formula & space group & theory & remark & enthalpy of mixing ΔH_mix with respect to pure Fm-3m zirconium and Fm-3m aluminum [meV per atom] \\
\hline
Zr3Al & Pm-3m, cubic & PET-MAD-S 1.6 (machine-learned potential) & - & -362.4 \\
ZrAl & P4/mmm, tetragonal & DFT-PBEsol & doubtful: the cell and its end members may not have kept one structure & -465.6 \\